F8OW2 (space group #12), +1.2% biaxial strain in the (001) plane | r²SCAN+rVV10 | strain energy 0.276 meV/atom | average of the two in-plane principal stresses (tension taken as positive) 0.266 GPa
AgCu5La4Pt2 (space group #42) | HSE06 (remark: doubtful: the cell and its end members may not have kept one structure) | excess enthalpy over a mechanical mixture of Pmm2 La2PtCu3 and Pmm2 La2PtAg3 0.732 meV/atom
AgBr6Fr2Lu (space group #225), +1.5% uniaxial strain along [110] | r2SCAN (remark: without LO-TO splitting) | highest optical phonon frequency at Γ 182 cm-1
AuCuGa4La6 (space group #139) | PBEsol | DOS near E_F (about ±0.4 eV) 0.836 states/eV per atom | shear modulus (VRH average) 16.82 GPa | E_VRH 46.13 GPa | highest Γ-point phonon frequency of the simulation cell 158.9 cm-1 | excess enthalpy over a mechanical mixture of P4/mmm La3AuGa2 and P4/mmm La3CuGa2 4.924 meV/atom | Hill-averaged Poisson ratio 0.371
Al7As2P5 (space group #160) | r²SCAN+SOC (remark: doubtful: it includes the strain energy of another functional's geometry) | enthalpy of formation -0.71 eV atom⁻¹
In2TaTi3 (space group #123), at 10 GPa | PET-OMat-S (machine-learned potential) | cell volume per atom 17.4 Å3/atom
CdMg2S4Zn (space group #156) | PBEsol | lowest optical phonon frequency at Γ (imaginary shown as negative) 38.44 cm-1 | ⟨ε_∞⟩ 5.070 | average lattice thermal conductivity at 300 K 8.432 W/(m K) | κ_L perpendicular to c at 300 K 10.21 W/(m K) | lattice thermal conductivity κ_L along c at 300 K 4.876 W/(m K) | direction-averaged lattice contribution to the thermal conductivity at 300 K with every element isotopically pure 8.706 W/(m K)
NbMo4Pt2Al (space group P-4m2), on the lattice of NbMo4Pt2Cu | HSE06 | DOS near E_F (about ±0.2 eV) 0.609 states/eV per atom
Al3BP3As (space group Pmm2), -0.75% biaxial strain in the (001) plane | optB86b-vdW | cell volume per atom 18.6 Å3/atom
NO3Sr2Ta (space group #63) | LMBJ (remark: doubtful) | electron effective mass 0.40 m_e
Br2FLa (space group #194), +0.75% uniaxial strain along [11-20] | rVV10 | cell volume per atom 27.0 Å3/atom
tetragonal AgTe2Tm | PBEsol | magnetization M 0.42 μB/atom